Calculated properties

low-density a-InGaZnO4 model with ρ = 5.24 g·cm⁻³, Zn atom (bonded to 4 O at 1.85 to 2.16 Å), pristine, quenched model 7 by r2SCAN with semicore states (remark: such values missed their lab check; a learned potential made the glass; the sign means little, as η is near 1) → C_Q (e²qQ/h) of ⁶⁷Zn 28.4 MHz
SiHCl adsorbed on Si-terminated hexagonal MoSi2(10-11) by RPBE//rev-vdW-DF2 (remark: the same calculation in rev-vdW-DF2 missed its lab check) → formation energy (gas-phase references: SiH4, HCl, H2) -1.06 eV
unsupported 8-cation-layer (110) slab cleaved from ferroelectric o-HfO2 (Pca21), polarization along c, fluorine substituted for oxygen 2:1 on both surfaces, 2 O replaced per surface per 36 Å² cell by LDA on r2SCAN+rVV10 geometries (remark: not checked against measurements) → E_surf (mean of both faces, relative to the crystal and free HF and H2O at 0 K) -0.38 J m⁻², formation energy relative to bulk monoclinic P21/c and gas-phase HF and H2O at 0 K -58.9 meV per cation, bulk energy difference ΔE, parent phase minus monoclinic (P21/c) phase 48.6 meV per cation, ΔE_rxn per O exchanged for 2 F (clean-slab reference, HF consumed, H2O formed, negative if favored) -2.562 eV, magnitude of the vacuum-level offset between the two faces 0.01 eV
gas-phase dissociation Ru(CO)3(CNMe) → Ru(CO)3 + CNMe, CNMe: methyl isocyanide by ωB97M-V//ωB97X-D3(BJ) (remark: not checked against measurements) → energy required to break the bond at T = 0 K 1.88 eV
bare Mo(110), Si atom (in F3Si; bonded to 3 F, and to Mo of the surface) of reacted SiF4 (split into F3Si (on Mo) and F (on Mo)), coverage 0.89 per nm² by r2SCAN+rVV10 (remark: other products may be lower) → minimum bond distance r_min(Si–F) 1.59 Å, longest Si–F bond 1.66 Å, length of the Si-Mo bond to the substrate 2.48 Å, vertical distance above the highest heavy atom of the adsorbate-free surface 2.2 Å
a (100) superlattice of rutile TiO2 and SiO2, 2 and 2 cation planes in turn, stress-free, space group Pmn21, the ideal rutile cell's axes by PBEsol on r2SCAN+rVV10 geometries (remark: not checked against measurements) → average oxygen Born charge along a -2.35 e, avg. O Born effective charge (BEC, bb component) -2.31 e, mean O Born charge Z* parallel to the c axis -2.95 e
hydroxylated MgO(111), with 13.1 bridging OH per nm², etch step *Mg + *OH + HCl(g) → *Mg-Cl + H2O(g) (HCl turning OH into H2O), 0.91 nm² cell by RPBE//r2SCAN+rVV10 (remark: not checked against measurements) → reaction energy ΔEr (free reactants → free products) -0.25 eV, final-state energy relative to the separated reactants (products still adsorbed) -0.44 eV, energy required to desorb the volatile reaction product 0.19 eV
monoclinic (P21/c) ZrO2, clamped to the polar phase's (001) plane at -1% biaxial strain, in its own lowest orientation by PBEsol (remark: not checked against measurements) → energy above the polar Pca2_1 film -44.3 meV per formula unit